Simulation summary

Compound & Case & Functional & Remark & Arrhenius activation energy for reaction from the adsorbed state (250 °C) [eV] & log10 of the first-order pre-exponential factor for reaction of the adsorbed species in s⁻¹ at 250 °C & log10[k(250 °C)/s⁻¹] for the adsorbed precursor state reacting & log10 of the backward rate constant (s⁻¹) at 250 °C & log10 of the forward turnover frequency in s⁻¹ at 250 °C, neglecting the reverse reaction \\
\hline
a-SiO$_{2}$ slab with 4.1 surface OH per nm² & reaction O-H* + benzaldehyde → O-(benzaldehyde·H)*, 1.45 nm² supercell, gas pressure 10 Pa & transition-state theory on r2SCAN+rVV10 & this method missed its lab check on sticking probabilities; one patch of a glass that a learned potential made; the slab has a lower form & 1.49 & 12.9 & -1.4 & 3.7 & -3.7 \\